Calculations on Mg5Pt4Zn4 (space group I4/m) with r2SCAN yield a shear modulus of 27.7 GPa, a Young's modulus of 75.9 GPa, a Poisson ratio of 0.37, a density of 8.86 g/cm³, a hydrostatic bulk modulus of 98.4 GPa and a universal anisotropy index of 0.68. With r²SCAN+rVV10, we obtain for Tl2PbZrTe4 (space group C2/c) a nearest neighbours (Zr–Te) of 2.90 Å, a nearest neighbours (Pb–Te) of 3.19 Å and a nearest neighbours (Tl–Te) of 3.34 Å. With r²SCAN+U, we obtain for BaLaMnNbO6 (space group P1) an energy above hull of 21 meV/atom and a density of 6.31 g/cm³. With r2SCAN, we obtain for LaYAgAl (space group F-43m) a states at the Fermi level of 0.82 per eV per atom.